Computed values

Within r²SCAN, N segregated at the Σ3 (111)[1-10] symmetric tilt grain boundary in fcc Cu (0.66 nm² per solute atom) (remark: not checked against measurements) is found to have an energy change on moving the solute from an interstitial site in bulk Cu to its most stable site on either fracture surface of -0.69 eV.

H at the coincidence interface of Cu(111) with Ta-terminated rock-salt TaN(111) (one solute atom per 0.72 nm², matched at 13:9 surface cells, rotated by 13.9°, TaN strained by -2.3% and -2.3%) was studied in r²SCAN (remark: not checked against measurements; an idealized interface, with no sites tried inside the TaN; the partner has distorted; the conductor would break within itself first), where its surface segregation energy of an interstitial solute from bulk Cu onto the Cu fracture surface (< 0 when bound) equals -0.79 eV.